We ran ωB97X-D3(BJ) on the entrance-channel complex of the gas-phase AlF$_2$I + HI → AlFI$_2$ + HF protolysis (singlet) and found that its distance between the H and F atoms that become bonded in the reaction is 3.60 Å and its Mayer bond order of the H–F bond formed in the reaction is 0.00.

When Se on O's site in monoclinic HfO2 in P21/c (charge +1, spin 1/2, on the O site with 3 Hf at a mean 2.08 Å, about C1 symmetry, nucleus: Hf with 6 O at 2.04 to 2.19 Å and 1 Se at 2.49 Å, 2.49 Å from the atom with the most spin) is calculated with HSE06 (remark: this charge is never the stable one; the isotropic part lacks core polarization), the ¹⁷⁷Hf isotropic hyperfine parameter a$_{iso}$ is -13.7 MHz and the ¹⁷⁷Hf anisotropic hyperfine parameter b (A∥ = a + 2b) is -0.65 MHz.

When a scandium–fluorine defect pair (ScGa–FN) in gallium nitride (net spin 0 μB at charge +2 and 1 μB at charge +1) is calculated with r2SCAN (remark: one charge is never the lowest (negative U); such energies were too low in their lab check), the vertical photoionization energy for electron emission from charge state +1 is 1.67 eV and the vertical emission energy for radiative hole capture at charge state +1 is 0.69 eV.

We ran r2SCAN+rVV10 on r2SCAN geometries on one impact of a neutral 50 eV Ar atom on bare TiN(100) (incident along the normal, aimed at a point 0.1 Å from the highest atom, which is N, on a line that passes 0.10 Å from N at the top and 0.10 Å from Ti 2.2 Å below the top, slab at 0 K, at the moment of the greatest force on the projectile) (remark: not checked against measurements; one trajectory, not a mean) and found that its E$_{pot}$ − E$_{pot}$(slab at rest, projectile at ∞) is 20.03 eV.

We ran LAK + Landauer transport on Sn substituting for Ti at the (131) twin boundary in C54 TiSi2 (2.74 solute atoms per nm², with a the shortest axis and c the longest) (remark: the same calculation in r2SCAN missed its lab check on pure metals' clean boundaries; the solute changed the boundary's structure; may not be converged) and found that its segregation-induced change in GB specific resistance is 0.32 fΩ m², its area-normalized resistance is 2.23 fΩ m², its R̄ is 58.4 % and its Landauer conductance divided by cross-sectional area is 0.2616 ×10¹⁵ S/m².

When the aqueous-phase H$_2$O$_2$ oxidation of the SiF$_3$-SiH(SiH$_3$)$_2$ cluster model of Si at its Si-Si bond (3 further explicit waters, etchant at 1 mol/L, multistep oxidation) is calculated with ωB97M-V/SMD//B3LYP-D4 (remark: this method missed its lab check), the gas-phase electronic contribution to the activation free energy at 25 °C is -27.5 kJ mol⁻¹, the contribution of implicit solvation to the free energy of activation at 25 °C is 26.6 kJ mol⁻¹, the ΔZPE‡ at 25 °C is 2.6 kJ mol⁻¹, the thermal enthalpy contribution to the Gibbs free energy of activation at 25 °C is -2.7 kJ mol⁻¹ and the entropic component of the activation free energy (−TΔS, 25 °C) is 60.1 kJ mol⁻¹.

We ran r2SCAN+rVV10 on the reaction S(g) → S(surface) on initially clean ZrN(100) after adsorption of 14.3 S atoms per nm² (0.84 nm² cell) (remark: not checked against measurements; a rebuilt layer, which a real surface needn't reach; its electronic state is in doubt; the slab may be too thin) and found that its ΔE$_r$ averaged over coverage from 0 to this value is -4.24 eV.

When the band of the O-H stretch of hydrogen-bonded OH bonded to two Al (the highest in wavenumber of 4 such; one mode per cell) at the reacting site after the step O-H* + (O)2HfCl2* → (O)3HfCl* + HCl (earlier: HfCl4 binds at O-H and loses Cl as HCl, then the grafted group loses Cl as HCl to another O-H) on hydroxylated α-Al2O3(0001), with 15.3 bridging OH per nm² (1.4 nm² cell) is calculated with rev-vdW-DF2 (remark: the product may have lower forms), the mean internuclear distance r of the bonds taking part in the stretch is 0.969 Å.